First-principles data

bcc Mo asymmetric Σ75 (3 -4 0)/(2 -11 10) GB, 52.2° misorientation, with interstitial N, MLIP stability rank 47/147 (rank 1 most stable), solute coverage 0.67 atoms/nm²; RPBE (remark: not checked against measurements); energy change on moving the solute from its most stable site in bulk Mo to this site (negative if bound): -1.34 eV